Ti$_{2}$Mo$_{2}$C$_{3}$ (C2/m), (001) surface by r2SCAN meta-GGA -> γ$_{surf}$ 2.58 J/m^2
Zr3TiN4 (Pm-3m), (100) surface by r2SCAN meta-GGA -> γ$_{surf}$ 1.53 J/m^2
NbAsO$_{4}$ (Pnna), (010) surface by r2SCAN meta-GGA (remark: may be polar) -> γ$_{surf}$ 1.06 J/m^2
W$_{3}$Si$_{4}$ (I4/mmm), (001) surface by r2SCAN+rVV10 -> γ$_{surf}$ 2.92 J/m^2